| formula | case | theory | remark | result |
|---|---|---|---|---|
| pristine (100) facet of Cu | ordered monolayer of the alkyne C6H10 (R-C≡CH → RCC* + ½ H2, R = butyl) | rev-vdW-DF2 | not checked against measurements; a small difference, which magnifies errors | incremental reaction energy per added molecule (3.94 → 4.51 nm⁻², negative if exothermic) -1.2 eV; incremental reaction energy per added molecule (4.51 → 5.26 nm⁻², negative if exothermic) -1.0 eV |
| unmodified HfO2(-111) in the monoclinic phase | ordered monolayer of the phosphonic acid C6H6F9O3P (R-PO(OH)2 → RPO3H* + H*, R = 1H,1H,2H,2H-perfluorohexyl, H* on a surface anion) | BEEF-vdW on rev-vdW-DF2 geometries | not checked against measurements; a small difference, which magnifies errors; at one density or more, protons moved, so the layer isn't quite the equation's product | incremental reaction energy per added molecule (2.29 → 3.44 nm⁻², negative if exothermic) -2.3 eV |
| amorphous SiO2 with 4.1 OH per nm² | inhibitor layer of trimethoxy(propyl)silane (bound by Si(nPr)(OMe)3 + H* → SiC5H13O2* + CH4O), 1.45 nm² cell | rev-vdW-DF2//r2SCAN+rVV10 | r2SCAN+rVV10 missed its lab check on layers' densities and losses; one patch of a glass that a learned potential made; the slab has a lower form; this layer may not form | incremental reaction energy per molecule from 0 to 0.7 molecules per nm² -0.94 eV; incremental reaction energy per molecule from 0.7 to 1.4 molecules per nm² -0.65 eV; incremental reaction energy per molecule from 1.4 to 2.1 molecules per nm² -0.39 eV; incremental reaction energy per molecule from 2.1 to 2.8 molecules per nm² -0.33 eV; incremental reaction energy per molecule from 2.8 to 3.4 molecules per nm² 1.40 eV |
| TiN(100) (clean surface) | inhibitor layer of 1,3-dimethylimidazol-2-ylidene (bound by IMe → C5H7N2* + ½ H2), 1.78 nm² of surface per supercell | rev-vdW-DF2//r2SCAN+rVV10 | r2SCAN+rVV10 missed its lab check on layers' densities and losses | incremental reaction energy per molecule from 3.4 to 3.9 molecules per nm² 0.26 eV |
| a-Al2O3 (7.2 OH/nm²) | inhibitor layer of benzenethiol (bound by PhSH + OH* → C6H5S* + H2O), 1.11 nm² of surface per supercell | r2SCAN+rVV10 | this method missed its lab check on layers' densities and losses; one patch of a glass that a learned potential made; the slab has a lower form | incremental reaction energy per molecule from 0 to 0.9 molecules per nm² -0.19 eV; incremental reaction energy per molecule from 0.9 to 1.8 molecules per nm² -0.07 eV |
| bare W(110) | ordered monolayer of the thiol C4H10S (R-SH → RS* + ½ H2, R = butyl) | BEEF-vdW on rev-vdW-DF2 geometries | not checked against measurements; a small difference, which magnifies errors | incremental reaction energy per added molecule (3.54 → 4.04 nm⁻², negative if exothermic) -2.4 eV; incremental reaction energy per added molecule (4.04 → 4.72 nm⁻², negative if exothermic) -2.0 eV |
| clean (110) surface of molybdenum | inhibitor layer of bis(dimethylamino)dimethylsilane (bound by SiMe2(NMe2)2 → SiC6H17N2* + ½ H2), 1.54 nm² of surface per supercell | RPBE//r2SCAN+rVV10 | r2SCAN+rVV10 missed its lab check on layers' densities and losses; the full layer is bonded otherwise than a lone molecule | incremental reaction energy per molecule from 1.3 to 2 molecules per nm² 1.95 eV |
| clean (0001) surface of ruthenium | inhibitor layer of methanesulfonic acid (bound by MeSO3H → CH3SO3* + ½ H2), 1.57 nm² of surface per supercell | optB88-vdW//r2SCAN+rVV10 | r2SCAN+rVV10 missed its lab check on layers' densities and losses | incremental reaction energy per molecule from 3.8 to 4.4 molecules per nm² -1.95 eV; incremental reaction energy per molecule from 4.4 to 5.1 molecules per nm² -1.80 eV; incremental reaction energy per molecule from 5.1 to 5.7 molecules per nm² -1.17 eV; incremental reaction energy per molecule from 5.7 to 6.3 molecules per nm² 0.82 eV |
| unmodified WO3(001) in the monoclinic phase | ordered monolayer of the carboxylic acid C12H24O2 (R-COOH → RCOO* + H*, R = undecyl, H* on a surface anion) | BEEF-vdW on rev-vdW-DF2 geometries | not checked against measurements; a small difference, which magnifies errors; at one density or more, protons moved, so the layer isn't quite the equation's product | incremental reaction energy per added molecule (1.84 → 3.69 nm⁻², negative if exothermic) -1.6 eV |